[DD-RSH-CAM] cubic diamond (C), interstitial Cu atom (Cu_i) (remark: a lower state may be missing; this method missed its lab check on levels): ZPL for capture of a valence-band hole (initial charge state 0) = 3.58 eV, Franck–Condon relaxation energy on hole trapping by the 0 charge state = 0.73 eV, avg. phonon energy (h⁺ capture at q = 0) = 56 meV, classical energy barrier for hole capture by multiphonon emission at charge 0 = 2.78 eV, PL peak position for radiative hole capture by the 0 charge state = 2.85 eV, emission bandwidth at 300 K for hole capture by a center of charge 0 = 0.53 eV
[transition-state theory on r2SCAN+rVV10] methyl-functionalized amorphous SiO2 (model of SiOCH) with 2.8 Si-CH3/nm² and 1.4 OH/nm², bis(cyclopentadienyl)ruthenium adsorbed on a full inhibitor layer of (dimethylamino)trimethylsilane (bound by SiMe3(NMe2) + H* → SiC3H9* + C2H7N; 0.7 per nm²), 1.45 nm² cell, gas at 10 Pa (remark: not checked against measurements; one patch of a glass that a learned potential made; the slab may have a lower form; with estimated vibrations): common logarithm of the fraction of sites occupied by the intact molecule at equilibrium at 250 °C, disregarding reactions = -7.3
[r2SCAN+rVV10] Si(100)-(2×1), with one H on each dimer atom, etch step (*Si)SiF3 → *SiF + SiF2(g) (SiF2 leaving; once the site has reacted with 2 HF), 1.18 nm² cell (remark: not checked against measurements): ΔE_rxn before desorption of the products = 1.90 eV
[rev-vdW-DF2] GaN(0001) slab with its topmost Ga atoms present as 75% Ga–OH and 25% Ga–H2O, band of the torsion of OH2 bonded to Ga (mixed with the torsion of OH bonded to Ga; the 3rd highest in wavenumber of 3 such; one mode per cell), 1.0 nm² cell (remark: the slab has an unscreened polarization field): harmonic normal-mode frequency = 738 cm-1
[optB88-vdW//rev-vdW-DF2] reaction 4/3 AlH3(N(CH3)3)(g) + 1/2 [RuCl4]2(g) → Ru(s) + 4/3 AlCl3(g) + 4/3 N(CH3)3(g) + 2 H2(g) (remark: this method missed its lab check, putting depositions too far uphill): ΔE_elec of reaction = -5.16 eV, reaction free energy at 200 °C with each gas at 1 bar = -6.97 eV, reaction free energy at 300 °C with each gas at 1 bar = -7.32 eV, reaction free energy at 400 °C with each gas at 1 bar = -7.67 eV
[LDA on PBEsol geometries] amorphous VSi2 (a-VSi2), melt-quenched (remark: not fully relaxed; a learned potential made the glass): D(E_F) = 0.60 states/(eV atom), energy above the P6222 crystal = 0.381 eV/atom
[a collision-limit estimate on ωB97M(2)//PBE0-D3(BJ)] gas-phase reaction Ge(NMe2)(OH)3 → Ge(OH)3 + NMe2 (remark: not checked against measurements): upper limit of log10 k∞ (k∞ in s⁻¹) at 200 °C = -16.1, upper limit of log10 k∞ (k∞ in s⁻¹) at 300 °C = -9.9, upper limit of log10 k∞ (k∞ in s⁻¹) at 400 °C = -5.5
[r2SCAN+rVV10] bare RuAl (110) substrate, C atom (in C5H16NSi2; bonded to 3 H and Si; one of 5 alike) of reacted SiMe3(NHSiMe3) (split into C5H16NSi2 (on Ru) and CH3 (on Ru)), coverage 1.00 per nm² (remark: other products may be lower): d_C-H = 1.09 Å, d_C-Si = 1.87 Å, height above the topmost non-hydrogen atom of the adsorbate-free surface = 3.5 Å
[r2SCAN+rVV10//rev-vdW-DF2] the reaction AlH2(N(CH3)2)* → AlH(N(CH3)2)* + H* on Al-terminated Al3Ta(110) (remark: this method puts whole depositions too far uphill): reaction energy at infinite separation of the adsorbed species = 0.73 eV
[PW6B95-D3(BJ)//ωB97X-D3(BJ)] the gas-phase protolysis Ru(C2H5)Cp(CO)2 + CH3CH(CH3)OH → Ru(CH3CH(CH3)O)Cp(CO)2 + C2H6 (remark: the same calculation in ωB97M-V missed its lab check on transition metals' reaction enthalpies): molar reaction enthalpy Δ_rH at T = 298 K = 7.4 kJ mol⁻¹
[optB88-vdW//r2SCAN+rVV10] amorphous HfO2 with 6.7 OH/nm², reaction HfCl4 → HfCl3* + Cl* at a full inhibitor layer of methanesulfonic acid (bound by MeSO3H + OH* → CH3SO3* + H2O; 4.2 per nm²), less one molecule per cell,, 1.19 nm² cell (remark: not checked against measurements; one patch of a glass that a learned potential made; other bonds change too; the reference layer relaxed to a lower form): ΔE_r for forming the adsorbed products from the non-interacting reactants = -0.60 eV
[PBEsol on r2SCAN geometries] interstitial aluminum impurity in amorphous hydrogenated silicon-rich nitride (SiN:H, 13% H), charge +3, Fermi level at mid-gap, mean over cells' lowest sites (remark: not checked against measurements; the glass is a bond-switching model): dissolution energy relative to bulk Al = 3.28 eV, solution energy relative to a free Al atom = -0.53 eV